Computed values

r2SCAN+rVV10 predicts that CH4O3Se (P-1, #2) has a volume of 11 Å³/atom. DFT-r2SCAN predicts that ReWB7 (P-3m1, #164) has a volume of 8 Å³/atom. DFT-r2SCAN gives Sc2NaO4H (P-3m1, #164) a volume of 11 Å³/atom. DFT-r2SCAN predicts that beta-CoO2H2 has a volume of 8 Å³/atom. DFT-PBE gives AgLi2As (P63/mmc, #194) a volume of 17 Å³/atom. r2SCAN+rVV10 gives Li2Nb3Tc3Te6 (P-6) a volume of 23 Å³/atom. r2SCAN+rVV10 gives PtSr2Se (Fm-3m, #225) a volume of 26 Å³/atom. DFT-r2SCAN predicts that Fe3Mn4CaO12 (Im-3, #204) has a volume of 10 Å³/atom.